First-principles data

Compound & System & Functional & Remark & Result \\
\hline
gaseous CuCp(py) & name: (cyclopentadienyl)(pyridine)copper & B2GP-PLYP-D3(BJ)//ωB97X-D3(BJ) & not checked against measurements & vertical electron affinity (VEA) 0.03 eV; electron affinity (adiabatic) 0.46 eV; vertical detachment energy of the anion 0.62 eV \\
gaseous RuH & name: ruthenium monohydride & B2GP-PLYP-D3(BJ)//ωB97X-D3(BJ) & not checked against measurements & vertical electron affinity (VEA) 0.50 eV; electron affinity (adiabatic) 0.51 eV; vertical detachment energy of the anion 0.50 eV \\
gaseous InHI2 & name: hydridodiiodoindium & PBE0-D3(BJ)//ωB97X-D3(BJ) & not checked against measurements; probably a little low, as the bonds to iodine come out too short & vertical electron affinity (VEA) 0.68 eV; vertical detachment energy of the anion 2.62 eV \\
gaseous CrO2(OH) & name: hydroxodioxochromium & ωB97M-V//ωB97X-D3(BJ) & not checked against measurements; the double hybrid and the other functionals disagree; spin-contaminated & vertical electron affinity (VEA) 2.30 eV \\
gaseous CaI & name: calcium monoiodide & B2GP-PLYP-D3(BJ)//ωB97X-D3(BJ) & not checked against measurements; probably a little low, as the bonds to iodine come out too short & vertical electron affinity (VEA) 1.17 eV; vertical detachment energy of the anion 1.25 eV \\
gaseous BClBr2 & name: dibromochloroborane & PBE0-D3(BJ)//ωB97X-D3(BJ) & not checked against measurements & vertical electron affinity (VEA) 0.27 eV; electron affinity (adiabatic) 0.85 eV; vertical detachment energy of the anion 1.95 eV \\
gaseous FeH2(CO) & name: carbonyldihydridoiron & CCSD(T)//ωB97X-D3(BJ) & not checked against measurements; a ground state's spin is unsure; spin-contaminated; not a one-electron transition, so may not be a spectrum's first strong band & vertical electron affinity (VEA) 0.99 eV \\
gaseous SiFBr & name: bromofluorosilylene & PBE0-D3(BJ)//ωB97X-D3(BJ) & not checked against measurements & vertical electron affinity (VEA) 0.83 eV; electron affinity (adiabatic) 1.06 eV; vertical detachment energy of the anion 1.28 eV \\